r2SCAN+rVV10 gives Pt_Li (site 1 of 2) in F6Li2MgMn [R3, #146] (sublattice concentration 1/8) a cell spin magnetic moment of 21 μ_B and a largest local magnetic moment (spin contribution) of 4.388 μ_B.
r2SCAN gives Ga substituting for W in Ba3W2O9 [R-3c] (1 in 4) a cell spin magnetic moment of 3 μ_B and a largest local magnetic moment (spin contribution) of 0.604 μ_B.
HSE06 gives Fe_Al in Al2La6NO [Fm-3m, #225] (sublattice concentration 1/8) (remark: doubtful) a cell spin magnetic moment of 3.987 μ_B.
r2SCAN predicts that V_Ga^× (site 1 of 5) in AsGa5In2P6 [P1, #1] (supercell size: 42 atoms) (remark: doubtful: the moment doesn't fit the electron count, so bands are partly filled on this k-mesh) has a cell spin magnetic moment of 0.502 μ_B and a largest local magnetic moment (spin contribution) of 0.155 μ_B.
Hartree-Fock gives Si_O in NaCl-type BaO (sublattice concentration 1/27) a cell spin magnetic moment of 2 μ_B and a largest local magnetic moment (spin contribution) of 0.539 μ_B.
MS1 gives Br_Se in KLi2SbSe4 [I-42m, #121] (sublattice concentration 1/16) a cell spin magnetic moment of 0.999 μ_B and a largest local magnetic moment (spin contribution) of 0.175 μ_B.
PBEsol predicts that Si_Bi in Al2BiLaO6 [Imm2, #44] (sublattice concentration 1/4) has a cell spin magnetic moment of 1 μ_B.
PBEsol predicts that V_Mn^× in Ba2MnO6U [Fm-3m, #225] (supercell size: 40 atoms) has a cell spin magnetic moment of 13 μ_B and a largest local magnetic moment (spin contribution) of 3.079 μ_B.
PBEsol predicts that Mn_i^× in stannite-type CuInMn2Se4 [I-42m, #121] (supercell size: 32 atoms) has a cell spin magnetic moment of 5 μ_B and a largest local magnetic moment (spin contribution) of 4.039 μ_B.
rVV10 predicts that V_Mo^× (next to 6 Te) in ordered W0.25Mo0.75STe [P-6m2, #187] (supercell size: 48 atoms) (remark: doubtful) has a cell spin magnetic moment of 0.183 μ_B and a largest local magnetic moment (spin contribution) of 0.043 μ_B.
r2SCAN gives Sn_Bi (12-fold site) in Ba5Bi2O2 [P4/mmm, #123] (sublattice concentration 1/8) (remark: doubtful) a cell spin magnetic moment of 0.500 μ_B and a largest local magnetic moment (spin contribution) of 0.247 μ_B.
r2SCAN gives a neutral Sr vacancy in SrAlVO5 [C2/c] (32-atom cell) a cell spin magnetic moment of 2 μ_B and a largest local magnetic moment (spin contribution) of 0.745 μ_B.
r2SCAN predicts that C substituting for N (site 2 of 6) in ScAl2N3 [Cm] (8.33% C) has a cell spin magnetic moment of 0.998 μ_B and a largest local magnetic moment (spin contribution) of 0.323 μ_B.
r2SCAN predicts that As_Ga^× (site 1 of 3) in As2Ga3In3Sb4 [P3m1, #156] (supercell size: 36 atoms) (remark: doubtful) has a cell spin magnetic moment of 0.222 μ_B and a largest local magnetic moment (spin contribution) of 0.029 μ_B.
r2SCAN predicts that V_Br^× (site 2 of 2) in Br2I2Pt [P-1, #2] (supercell size: 30 atoms) has a cell spin magnetic moment of 1 μ_B and a largest local magnetic moment (spin contribution) of 0.364 μ_B.
r2SCAN gives Ag_Pd (site 1 of 2) in D022 Pd3V [I4/mmm, #139] (sublattice concentration 1/24) (remark: doubtful) a cell spin magnetic moment of 9.464 μ_B.